According to MACE-MPA-0 (machine-learned potential), K2MgCl2I2 (I4/mmm) has a G_H of 9.87 GPa, an E_VRH of 25.04 GPa, an elastic constant C11 of 35.56 GPa, an elastic constant C12 of 13.15 GPa, an elastic constant C13 of 10.31 GPa and an elastic constant C33 of 25.97 GPa.
According to DFT-PBEsol, Cu3Se2 (R32) (+1.2% biaxial strain in the (0001) plane) has an electronic DOS in a window of about ±0.2 eV centered on the Fermi energy of 0.736 states/eV per atom, a ΔE vs. the undeformed cell of 1.055 meV/atom and an average of the two in-plane principal stresses (tension taken as positive) of 1.231 GPa.
According to SevenNet-l3i5 (machine-learned potential), SrMgPd4Sn2 (R-3m) (remark: without LO-TO splitting) has a highest-frequency Γ mode without LO–TO splitting of 312 1/cm.
At the DFT-HSE06 level, Sr2Ta2O7 (strontium pyrotantalate) (Cmc2_1) (+3% biaxial strain in the (001) plane, other dimensions held) shows a calculated direct band gap of 4.266 eV. Measurements on unstrained Sr2Ta2O7 (Cmcm) find a band gap of 4.6 eV (powder).
At the DFT-PBEsol level, ZrIr2Si2 (I4/mmm) (remark: without LO-TO splitting) shows a highest-frequency Γ mode without LO–TO splitting of 575 1/cm.
At the MACE-MPA-0 (machine-learned potential) level, K5PtAuO2 (P4/mmm) shows a cell volume per atom of 30.0 Å^3/atom.
At the OFR2 level, AuPd3 (Cmmm) (at 4.5 GPa) shows a cell volume per atom of 14.9 Å^3/atom.
According to optPBE-vdW, SrPbCl6 (R-3) has a lowest zone-center optical phonon frequency (negative if imaginary) of 38.51 1/cm.
At the DFT-r2SCAN level, Ga2O3 (gallium sesquioxide) (Pbca) shows a theoretical density of 6.540 g/cm^3, an average nearest-neighbor distance of 1.924 Å, a lattice parameter along the a axis of 4.993 Å, a lattice parameter b of 5.225 Å, a lattice parameter c of 14.60 Å and a ⟨d⟩ from the Ga site to its 6 NNs of 2.003 Å. As measured, Ga2O3 (α, R-3c) has a density of 6.48 g/cm³ (293 K).
According to DFT-r2SCAN, Ti3CoPd2Ge3 (Amm2) (+0.5% biaxial strain in the (001) plane) has a cell volume per atom of 15.0 Å^3/atom.
At the DFT-r2SCAN level, YCrRh6 (P4/mmm) shows a lattice parameter along the a axis of 3.873 Å, a lattice parameter c of 7.828 Å, a theoretical density of 10.73 g/cm^3 and an average nearest-neighbor distance of 2.640 Å.
According to HSE06+D3, ScSb3Se4Te2 (Cm) (-3% uniaxial strain along [010], other dimensions held) has an average nearest-neighbor distance of 2.712 Å, a min. Se–1NN distance of 2.646 Å and a longest Se bond length in the first coordination shell of 3.260 Å.
At the DFT-PBEsol level, CsLaSTe (R3m) (-3.6% biaxial strain in the (0001) plane) shows a ΔE vs. the undeformed cell of 19.79 meV/atom and an average of the two in-plane principal stresses (tension taken as positive) of -2.420 GPa.
According to GFN1-xTB (tight binding), NbWMoSe6 (P3m1) (remark: doubtful: it relaxed to a cell whose proportions differ from the given one's by over 8%) has a lowest zone-center optical phonon frequency (negative if imaginary) of 16.29 1/cm.
According to PET-OMat-S (machine-learned potential), AlPd6Te (P4/mmm) has a cell volume per atom of 15.9 Å^3/atom.
At the HSEsol level, PdAl2 (Fm-3m) shows a cell volume per atom of 16.8 Å^3/atom.
According to DFT-PBEsol, GdAu2Ge2 (I4/mmm) has an E_form of -0.55 eV/atom.
According to HSE12s, KAgC2 (P4_2/mmc) has a calculated electronic band gap of 3.67 eV.
According to rev-vdW-DF2, Ge2MnTe4 (R-3m) (+1% biaxial strain in the (0001) plane) has a total magnetic moment per atom of 0.45 μ_B/atom.
According to rev-vdW-DF2, Zn3CdSn2O6 (P4mm) has an electronic DOS in a window of about ±0.4 eV centered on the Fermi energy of 0.049 states/eV per atom.
At the DFT-PBEsol level, Rb3ReO4 (Imm2) (+2.4% uniaxial strain along [001], other dimensions held) shows an onset energy of strong light absorption (abs. coeff. 10/μm) of 2.725 eV, a R(589 nm) of 12.02 %, a 589 nm refractive index of 2.021, a k at 589 nm of 0.248, a 193 nm refractive index of 1.431 and a k at 193 nm of 0.679.
According to DFT-PBEsol, NiMoO4 (Cmcm) (spins up-up-down-down) has a total magnetic moment per atom of 0.00 μ_B/atom.
According to PBEsol+D3, Cu2HgSiS2Se2 (Fmm2) has an E_form of -0.35 eV/atom.
According to EAM (force field), TiTaCo3Ag (R3m) has a cell volume per atom of 14.4 Å^3/atom.